## trigonal ScFe8Al3 (No. 156)
r2SCAN results
mean Bader basin volume (Sc): 10.3 Å³
mean Bader basin volume (Fe): 14.4 Å³
mean Bader basin volume (Al): 11.1 Å³

## RbSr2Cr2F11 (I4/mmm)
r2SCAN+U results
theoretical least direct gap: 4.24 eV